Calculated properties

With PBEsol, we obtain for K2PdO3 in C2/m a mean atomic volume of 13.8 Å³/atom.
With r²SCAN+rVV10, we obtain for RhRuZrSc in F4̄3m, cubic a mean atomic volume of 16.8 Å³/atom.
With r²SCAN+rVV10, we obtain for MoTa₂Se₄Te₂ in P3m1, trigonal ([112̄0] axis strained uniaxially by -2.4%) a mean atomic volume of 23.7 Å³/atom.
With Stillinger-Weber (force field), we obtain for Zn₄HgSe₄Te in Imm2, orthorhombic a mean atomic volume of 25.0 Å³/atom.